Simulation summary

ordered Zr<sub>0.5</sub>Ti<sub>0.5</sub>SeTe, Ta substitutional on Zr in a sheet, site fraction 1/12 by GGA-PBEsol (remark: doubtful) → net spin moment of the cell 2.915 μB, largest spin moment on one atom 0.204 μB
K<sub>2</sub>PdF<sub>3</sub>Cl in Amm2, neutral Pd vacancy, 28 atoms/cell by r²SCAN (remark: doubtful) → net spin moment of the cell 0.000 μB